Calculated properties

compound  space group  case  functional  result
Sn4AgAuCuCo  Cm  -  HISS  D(E) averaged from about 0.2 eV below to about 0.2 eV above EF 0.235 states/eV per atom; spin polarisation near the Fermi level 0.84 %; maximum spin magnetic moment on a single atom 1.617 μ_B
MoW2Ge2Si4  Fmm2  under +4.5% shear between [001] and [100]  rev-vdW-DF2  D(E) averaged from about 0.2 eV below to about 0.2 eV above EF 0.174 states/eV per atom; strain-induced change in total energy 11.89 meV per atom; shear stress 5.825 GPa
Au3Cu2  P-3m1  +3.6% uniaxial strain along [11-20]  PBEsol+D3(BJ)  D(E) averaged from about 0.2 eV below to about 0.2 eV above EF 0.300 states/eV per atom; uniaxial normal stress (compression negative) 0.750 GPa
beta-GaCo  -  uniaxially strained by +3.6% along [001], zero transverse strain  BLYP  D(E) averaged from about 0.2 eV below to about 0.2 eV above EF 0.714 states/eV per atom; average Fermi velocity 2.628 10⁵ m/s; strain-induced change in total energy 5.388 meV per atom; uniaxial normal stress (compression negative) 4.894 GPa